Compound, System, Functional, Remark, Result
β-Si3N4(0001) with 6.0 OH and 6.0 NH per nm², "reaction O-H* + Hf(OtBu)4 → O-Hf(OtBu)3* + tBuOH (Hf(OtBu)4 = tetrakis(tert-butoxo)hafnium), 1.50 nm² cell", optB88-vdW//r²SCAN+rVV10, not checked against measurements; the slab has a lower form, energy of the adsorbed products relative to the separated reactants -1.87 eV; ΔE_rxn (separated reactants → separated products) -1.11 eV; ΔE_des (gaseous product) 0.76 eV
bare Mo(110) surface, "reaction Ru(EtCp)2 → C14H17Ru* + H* (by C-H scission; Ru(EtCp)2 = bis(ethylcyclopentadienyl)ruthenium) at a full inhibitor layer of acetylacetone (enol) (bound by Hacac → C5H7O2* + ½ H2; 3.3 per nm²), less one molecule per cell,, 1.54 nm² cell", rev-vdW-DF2//r²SCAN+rVV10, not checked against measurements, energy of the adsorbed products relative to the separated reactants -0.22 eV
H-terminated Si(111) (one H per surface Si atom), "etch step (*Si)GeHCl2 → *SiH + GeCl2(g) (GeCl2 leaving), 1.15 nm² cell", HSE06-D3(BJ)//r²SCAN+rVV10 with a ωB97M-V cluster correction, not checked against measurements, "reaction energy (to the adsorbed products, before desorption) 0.50 eV"
the reaction cyclo[C(C)CCHCHCH]* → CCHCHCHCC* on Al/Sc-terminated Al3Sc(111), -, r²SCAN+rVV10//rev-vdW-DF2, not checked against measurements, reaction energy with each species adsorbed separately 0.64 eV
monoclinic HfO2(-111) ALD starting surface with 2.3 terminal hydroxyls and 2.3 bridging hydroxyls (OH) per nm², "reaction O-H* + SiCl4 → O-SiCl3* + HCl (first ligand exchange), 1.31 nm² cell", r²SCAN+rVV10, not checked against measurements, ΔE_rxn from the separated reactants to the separated products -1.31 eV; reaction energy excluding product desorption (separated reactants to adsorbed products) -1.66 eV; desorption energy of the volatile product 0.35 eV
reaction POF3* → PF3* + O* on Ir(111) precovered with 2.9 PF3 per nm², 1.03 nm² cell, rev-vdW-DF2, not checked against measurements, reaction energy with each species adsorbed separately -0.68 eV
bare Ru(0001) surface, "reaction Ru(dmbd)(CO)3 → C9H9O3Ru* + H* (by C-H scission; Ru(dmbd)(CO)3 = tricarbonyl(2,3-dimethylbutadiene)ruthenium), 1.01 nm² cell", r²SCAN+rVV10, not checked against measurements; other bonds change too, reaction energy to the adsorbed products relative to the separated reactants (annealed surface) -4.82 eV
CH3N(CH2)CH3(a) → CH3N(CH)CH3(a) + H(a) on the Al-terminated (110) face of Al3Ti, -, r²SCAN+rVV10//rev-vdW-DF2, not checked against measurements, reaction energy with each species adsorbed separately 0.66 eV
"MoSi2(10-11) surface reaction SiCl3OH* → SiCl2OH* + Cl* (hexagonal crystal structure, Si-terminated slab)", -, RPBE//rev-vdW-DF2, not checked against measurements, reaction energy with each species adsorbed separately -0.46 eV
conversion of the ring species cyclo[CCHCHCHCHCH]* to cyclo[CCHCHCCHCH]* with release of H* onto W(110), -, optB88-vdW//rev-vdW-DF2, not checked against measurements, reaction energy with each species adsorbed separately 0.03 eV
the reaction SiH3OC(CH3)(CHC(CH3)(O))* → acac* + SiH3* on Sc/Si-terminated ScSi(010) (axes c < a < b), acac: acetylacetonate, r²SCAN+rVV10//rev-vdW-DF2, "not checked against measurements; the program warned about an electronic state; a lower, chelated state may have been missed", reaction energy with each species adsorbed separately -0.48 eV
reaction Ni(CH2CHCH2)(Cp)* → Ni(Cp)* + CH2CHCH2* on Al/Ni-terminated NiAl(110), -, rev-vdW-DF2, this method puts whole depositions too far uphill, reaction energy with each species adsorbed separately -1.36 eV